Simulation summary

Formula  Symmetry  System  Theory  Remark  Result
methylated amorphous SiO2 (a model of SiOCH), with 2.8 Si-CH3 and 1.4 OH per nm²  -  reaction O-H* + Zr(NMe2)4 → O-Zr(NMe2)3* + HNMe2 (Zr(NMe2)4 = tetrakis(dimethylamido)zirconium), 1.45 nm² cell, gas at 10 Pa  transition-state theory on HSE06-D3(BJ)//r²SCAN+rVV10  not checked against measurements; an upper limit; one patch of a glass that a learned potential made; the slab may have a lower form  Arrhenius activation energy of desorption of the gaseous product (250 °C) 0.54 eV; log10 of the rate constant of desorption of the gaseous product in s⁻¹ (250 °C) 12.3
amorphous InGaZnO₄ (a-InGaZnO₄)  -  H atom (of a hydroxyl; nearest O at 0.978 and 1.81 Å; its O has Zn at 2.00 Å (which has 4 O), Zn at 2.03 Å (4 O), Zn at 2.04 Å (4 O)) at interstitial H (charge +1; as a hydroxyl; nearest metals Zn at 2.3 Å, Zn at 2.6 Å, Zn at 2.6 Å, Zn at 2.7 Å and Ga at 2.8 Å)  r²SCAN  such values missed their lab check, which had only other elements; a learned potential made the glass  quadrupole coupling C_Q of ²H 0.251 MHz; field-gradient asymmetry η 0.04
3-layer stack of H-MoTe2 in AbA BcB CaC stacking  -  site order bottom to top, uppercase = anion, E_ext = D/ε0 along +z (up), fixed ions  HSE06 on r²SCAN+rVV10 geometries  not checked against measurements  calculated band gap at -2 V/nm 1.256 eV; calculated band gap at 0 V/nm 1.402 eV; calculated band gap at 2 V/nm 1.052 eV
wurtzite-type ZnO with magnesium substituted on 33.3% of the cation sites  -  (0001)-oriented film at -3% biaxial strain, single Zn₃₂Mg₁₆O₄₈ special quasirandom structure, lowest unconstrained polarization-switching path found for 48 formula units  LDA  not checked against measurements  switching barrier 71.6 meV per formula unit
the aqueous oxidation of the Si-Si bond of SiH2(OH)-SiH(SiH3)2 (a cluster model of silicon) by peracetic acid  -  3 further explicit waters, etchant at 1 mol/L, multistep oxidation  LC-ωPBE-D3(BJ)/SMD//B3LYP-D4  this method missed its lab check; the change with temperature is unreliable  log10 of the Eyring rate per bond in s⁻¹ (80 °C, 1 mol/L of etchant) -3.4
gaseous RuBr3  -  name: ruthenium tribromide  B2GP-PLYP-D3(BJ)//ωB97X-D3(BJ)  not checked against measurements  vertical ionization energy 8.94 eV; vertical electron affinity 3.01 eV; adiabatic electron affinity 3.66 eV; anion vertical detachment energy 4.07 eV
the reaction cyclo[C(CH2CH3)CH2CH2CHCH]* → EtCpH* + H* on Rh(111)  -  EtCpH: 1-ethylcyclopentadiene  r²SCAN+rVV10//rev-vdW-DF2  the same calculation in rev-vdW-DF2 missed its lab check; the slab's lower magnetic state isn't used  activation barrier from the adsorbed reactant 0.36 eV
the gas-phase dissociative ionization e⁻ + InCl(OH) → InCl + OH⁺ + 2 e⁻  -  -  B2GP-PLYP-D3(BJ)//ωB97X-D3(BJ)  not checked against measurements  thermochemical threshold energy at 0 K 14.47 eV
a-Al₂O₃ slab with 7.2 surface OH per nm²  -  Mo(CO)6 adsorbed on a full inhibitor layer of butylphosphonic acid (bound by BuPO3H2 + OH* → PC4H10O3* + H2O; 5.4 per nm²), less one molecule per cell,, 1.11 nm² surface unit cell  transition-state theory on rev-vdW-DF2//r²SCAN+rVV10  not checked against measurements; one patch of a glass that a learned potential made; the reference layer relaxed to a lower form; the slab has a lower form; with estimated vibrations  Arrhenius activation energy of molecular desorption (250 °C) 0.37 eV; log10 of the rate constant of molecular desorption in s⁻¹ (150 °C) 11.9; log10 of the rate constant of molecular desorption in s⁻¹ (250 °C) 12.8
c-Si  -  C–Co defect pair (C_Si–Coᵢ), charge 0, spin 1/2, about C2v symmetry, nucleus: Si with 4 Si at 2.36 to 2.44 Å, 4.7 Å from the atom with the most spin, mean of 2 alike  HSE06  the isotropic part lacks core polarization  isotropic ²⁹Si hyperfine coupling a 8.73 MHz; axial ²⁹Si hyperfine coupling b (A∥ = a + 2b) -0.09 MHz
NbRhSi  Pnma  r2SCAN structure, axes b < a < c  PBEsol  -  mean Fermi velocity 2.99 ×10⁵ m/s
pristine m-HfO₂(1̄11)  -  ordered monolayer of the phosphonic acid C4H11O3P (R-PO(OH)2 → RPO3H* + H*, R = butyl, H* on a surface anion)  BEEF-vdW on rev-vdW-DF2 geometries  not checked against measurements; a small difference, which magnifies errors; at one density or more, a proton has passed between the heads, so the equation gives their average form; at one density or more, protons moved, so the layer isn't quite the equation's product  reaction energy per added molecule (on going from 2.29 to 4.58 per nm², negative if favourable) -1.4 eV